| Crystal | Symmetry | Theory | Remark | Energy of mixing ΔE_mix (reference states: Ge2C and Sn2C, both in space group I-4m2) [meV atom⁻¹] |
|---|---|---|---|---|
| SnGe7C4 | C2 | HSE06 hybrid DFT | doubtful: the cell and its end members may not have kept one structure | 50.10 |